Computed values

[r2SCAN] boron at the Σ19 (116)[11̄0] symmetric tilt boundary of body-centered cubic Mo, one solute atom per 0.61 nm² (remark: only its sign was checked against measurements): ΔW_sep per solute atom (Rice-Wang), solute at the most stable site of either fracture surface, negative for embrittlement = 0.33 eV, segregation-induced change in ideal work of fracture per unit area, solute at its most stable site on either fracture surface = 0.09 J/m^2
[RPBE] W at the Σ9 (221)[1-10] symmetric tilt grain boundary in fcc Cu, one solute atom per 0.77 nm² (remark: only its sign in r2SCAN was checked against measurements): ΔW_sep per solute atom (Rice-Wang), solute at the most stable site of either fracture surface, negative for embrittlement = -0.02 eV
[PBEsol] Cl at the Σ7 (0001) twist grain boundary in hcp Ru, one solute atom per 1.33 nm² (remark: only its sign in r2SCAN was checked against measurements): solute-induced change in the work of separation per solute atom in the Rice-Wang model, solute staying where cleavage leaves it (negative = embrittling) = -3.09 eV
[RPBE] oxygen at the coincidence-lattice interface of copper (111) with the titanium-terminated (111) face of TiN, one solute atom per 0.66 nm², matched at 4:3 surface cells, rotated by 30°, TiN strained by -2.4% and -2.4% (remark: the same calculation in r2SCAN missed its lab check; an idealized interface, with no sites tried inside the TiN; the conductor would break within itself first): Rice-Wang embrittlement energy per solute atom, signed negative for embrittlers and positive for cohesion enhancers, solute ending up on the Cu fracture surface = 1.04 eV
[PBEsol] Ag-for-Al substitution at the (101)[010] symmetric tilt grain boundary in the θ phase CuAl₂, one solute atom per 0.92 nm² (remark: not checked against measurements; a lower structure of the clean boundary exists): ΔW_sep per solute atom (Rice-Wang), solute at the most stable site of either fracture surface, negative for embrittlement = 0.08 eV